First-principles data

At the r²SCAN+rVV10 level, triclinic AlMoO7P (P-1) shows a calculated bandgap of 3.3 eV.

According to r²SCAN, NiFe2CrO6 (R3) has a ρ of 5.48 g/cm³, an energy relative to competing phases of 58 meV per atom, a cohesive energy (E_coh) of 5.14 eV per atom and a DOS at the Fermi level of 0.44 per eV per atom.

At the r²SCAN+rVV10 level, Ni2ZrS4 (P2/m) shows a ρ of 4.64 g/cm³, an energy relative to competing phases of 22 meV per atom and a cohesive energy (E_coh) of 5.05 eV per atom.

According to r²SCAN, Ca3Hf2Ge (P21/m) has a DOS at the Fermi level of 0.40 per eV per atom.

At the r²SCAN level, tetragonal ZnCoZr3 (P4/mmm) shows a volume of 19 Å^3/atom.

According to r²SCAN+DMFT at 600 K with a fixed double counting, paramagnetic, orthorhombic RhVGe (Pnma) (double counting: fixed, bands: r2scan, kelvin: 600) has a paramagnetic DMFT band gap of 0.0 eV, a largest long-lived local moment of the paramagnet along a single axis from dynamical mean-field theory of 0.98 μ_B and a maximum root-mean-square z component of the instantaneous local moment in DMFT of 2.14 μ_B.

At the r²SCAN level, hexagonal PtHf3C2 (P63/mmc) shows a calculated bandgap of 0.0 eV.

According to r²SCAN, the (210) surface of Nb3Ni (Pm-3n) (no spin) has a γ_surf of 2.6 J/m².